Calculated properties

Compound & Symmetry & Theory & Remark & Heat of formation [eV per atom] \\
\hline
ScZrAl & I4mm & PBEsol & - & -0.31 \\
orthorhombic CN & Pnnm & PBEsol & - & 0.22 \\
monoclinic Cu$_{2}$Al$_{2}$SeS$_{3}$ & Pm & PBEsol & - & -0.62 \\
monoclinic CuAgCdSiS$_{2}$Te$_{2}$ & C2 & LAK & doubtful: it includes the strain energy of another functional's geometry & -0.42 \\
trigonal Ge$_{4}$TeSe$_{7}$ & P3m1 & LDA & - & -0.11 \\
rhombohedral Rb$_{4}$BeAs$_{2}$ & R$\bar{3}$m & GAM & doubtful: it includes the strain energy of another functional's geometry & -0.10 \\
monoclinic In$_{5}$P$_{4}$Sb & Cm & MACE-MPA-0 (machine-learned potential) & - & -0.19 \\
K3Na3O2S & Cm & PBEsol & - & -1.08 \\
monoclinic Ga$_{4}$TeSe$_{2}$S & Pm & LDA & - & -0.54 \\
Ba2ScAgO4 & P4/mmm & r2SCAN & - & -2.75 \\
Ta4V2C3 & P3m1 & LDA & - & -0.56 \\
MgTiZnGa & Pmmm & r2SCAN+SOC & - & -0.29 \\
tetragonal Ba$_{3}$BeN$_{2}$S & P4/mmm & HSE06 & - & -1.00 \\
CsRb2Na3Sb2 & R-3m & revTPSS & - & -0.40 \\
tetragonal CaAg$_{3}$Si & I4mm & LDA & - & -0.22 \\
orthorhombic Cu$_{2}$CdSiS$_{4}$ & Pmn2$_{1}$ & HSE06 & - & -0.67 \\